Calculated properties

Q: What does r2SCAN+U give for monoclinic Ba₂Co(BO₃)₂ (C2/m)?
A: The rms displacement along one axis at 0 K (Ba) is 0.037 Å, the rms displacement along one axis at 0 K (Co) is 0.043 Å, the rms displacement along one axis at 0 K (B) is 0.053 Å and the rms displacement along one axis at 0 K (O) is 0.061 Å.

Task: estimate the r2SCAN+U result for MnSe2O5 (Pbcn).
Answer: rms displacement along one axis at 0 K (Mn) 0.046 Å, rms displacement along one axis at 0 K (Se) 0.041 Å and rms displacement along one axis at 0 K (O) 0.066 Å

Q: What does r2SCAN give for La2IrIn8 (P4/mmm)?
A: The rms displacement along one axis at 0 K (La) is 0.034 Å, the rms displacement along one axis at 0 K (Ir) is 0.032 Å and the rms displacement along one axis at 0 K (In) is 0.042 Å.

Task: estimate the r2SCAN result for monoclinic CsErP₂O₇ (P2₁/c).
Answer: rms displacement along one axis at 0 K (Cs) 0.049 Å, rms displacement along one axis at 0 K (Er) 0.031 Å, rms displacement along one axis at 0 K (P) 0.042 Å and rms displacement along one axis at 0 K (O) 0.063 Å

Task: estimate the r2SCAN result for cubic Ta₃Al₂C (P4₁32).
Answer: rms displacement along one axis at 0 K (Ta) 0.027 Å, rms displacement along one axis at 0 K (Al) 0.047 Å and rms displacement along one axis at 0 K (C) 0.050 Å

Q: What does r2SCAN give for trigonal ordered Ge₀.₁₂₅Si₀.₈₇₅O₂ (P3₁21)?
A: The rms displacement along one axis at 0 K (Ge) is 0.037 Å, the rms displacement along one axis at 0 K (Si) is 0.042 Å and the rms displacement along one axis at 0 K (O) is 0.060 Å.

Task: estimate the r2SCAN result for monoclinic LaIn₃S₆ (P2₁/m).
Answer: rms displacement along one axis at 0 K (La) 0.036 Å, rms displacement along one axis at 0 K (In) 0.042 Å and rms displacement along one axis at 0 K (S) 0.052 Å

Task: estimate the r2SCAN+U result for monoclinic Sr₂Co(BO₃)₂ (C2/m).
Answer: rms displacement along one axis at 0 K (Sr) 0.040 Å, rms displacement along one axis at 0 K (Co) 0.041 Å, rms displacement along one axis at 0 K (B) 0.052 Å and rms displacement along one axis at 0 K (O) 0.058 Å

Task: estimate the r2SCAN+rVV10 result for rhombohedral Pt₂S₃ (platinum sesquisulfide) (R3̄m).
Answer: rms displacement along one axis at 0 K (Pt) 0.028 Å and rms displacement along one axis at 0 K (S) 0.045 Å

Q: What does r2SCAN give for Sr2Hf7O16 (R-3)?
A: The rms displacement along one axis at 0 K (Sr) is 0.037 Å, the rms displacement along one axis at 0 K (Hf) is 0.027 Å and the rms displacement along one axis at 0 K (O) is 0.053 Å.

Q: What does r2SCAN+rVV10 give for rock-salt BaTe (Fm-3m)?
A: The rms displacement along one axis at 0 K (Ba) is 0.042 Å and the rms displacement along one axis at 0 K (Te) is 0.043 Å.

Task: estimate the r2SCAN+rVV10 result for trigonal Sr₂Bi₂Te₅ (P3̄m1).
Answer: rms displacement along one axis at 0 K (Sr) 0.045 Å, rms displacement along one axis at 0 K (Bi) 0.039 Å and rms displacement along one axis at 0 K (Te) 0.041 Å